Simulation summary

Q: What does LDA give for wurtzite MgSe [P63mc]?
A: The calculated minimum direct energy gap is 2.371 eV.
Measurements on MgSe (zinc blende, F-43m) find a band gap of 4.05 eV (300 K).